First-principles data

compound  symmetry  system  functional  remark  result
potassium chromium selenide (KCr$_{5}$Se$_{8}$)  C2/m  neutral missing chromium atom (site 3 of 3), 28-atom host supercell  DFT (PBEsol)  doubtful: it relaxed to a cell whose proportions differ from the given one's by over 8%  total magnetic moment per cell 24 μB; maximum local spin moment 2.824 μB
ordered InP$_{0.2}$As$_{0.8}$  Imm2  (100)-oriented surface, 8.6 Å thin film  WC  -  valence band maximum below the vacuum level 4.94 eV
Br$_{4}$Cl$_{2}$Cs$_{2}$LaNa  I4/mmm  -  DFT (r2SCAN)  -  volume per atom 36.9 Å3/atom
lithium barium gallium phosphide (LiBaGaP$_{2}$)  C2/m  (100)-oriented surface, 21.6 Å thin film  MS1  -  EA 2.43 eV
PdCo2Ge2  P4/mbm  (100) surface, 10.2 Å film  DFT (r2SCAN)  doubtful  density of states within about 0.2 eV of the Fermi energy 0.554 states/eV per atom; electron spin polarization in an energy window around E$_{F}$ -8.05 %; maximum local spin moment 1.760 μB
CsRbInBiI₆  #146  -  DFT (PBEsol)  -  volume per atom 46.9 Å3/atom
Bi$_{5}$S$_{4}$SbTe$_{5}$  Cm  -  HSE06+D3(BJ)  doubtful  conduction-band effective mass 0.19 m_e
Hf2Nb2VC5  R3m  -  DFT (r2SCAN)  -  density of states within about 0.4 eV of the Fermi energy 0.327 states/eV per atom